| Crystal | Space group | System | Method | Remark | Result |
|---|---|---|---|---|---|
| ordered In$_{0.5}$Ga$_{0.5}$Se | - | atomically thin sheet, 2L, θ = 180°, Se atop In | HSEsol | doubtful | ionization energy 6.25 eV |
| Zr2CN | P-6m2 | - | DFT-PBEsol | - | formation energy -1.33 eV per atom |
| ZnCd$_{3}$S$_{2}$TeSe | Pm, monoclinic | 1/1 superlattice | WC | - | electron effective mass 0.09 electron masses |
| Hf$_{3}$CN | R$\bar{3}$, rhombohedral | - | DFT-PBE | - | formation energy -1.14 eV per atom |
| InBiPBr | - | sheet, two layers, turned 180°, Bi over P | PW91 | doubtful | density of states within about 0.2 eV of the Fermi level 0.202 states/eV per atom |
| Sb2Se2Te | - | sheet, two layers, turned 180°, Se over Sb | PBE+D3(BJ) | doubtful | ionization energy 4.57 eV |
| indium monoselenide | - | atomically thin sheet | DFT-PBEsol | - | ionization energy 5.82 eV |
| Sn$_{2}$Au$_{3}$Ag$_{3}$ | P$\bar{6}$m2, hexagonal | - | PET-OMAD-S (machine-learned potential) | - | formation energy -0.07 eV per atom |
| Ta$_{2}$Ni | Fm$\bar{3}$m, cubic | - | DFT-PBEsol | - | formation energy 0.35 eV per atom |
| 1T-TiSeS | - | 1/1 superlattice | r²SCAN+D3(BJ) | - | volume 20.4 Å³ per atom |
| InAlSbP | Pmm2 | - | DFT-PBEsol | - | density 4.552 g/cm³; mean distance to the nearest neighbour 2.518 Å; lattice constant a 4.199 Å; lattice constant b 4.265 Å; lattice constant c 5.999 Å; mean distance from Sb to its 4 nearest neighbours 2.692 Å |
| ordered Ta$_{0.5}$Nb$_{0.5}$C | P321, trigonal | - | LDA+SOC | - | density of states within about 0.4 eV of the Fermi level 0.560 states/eV per atom |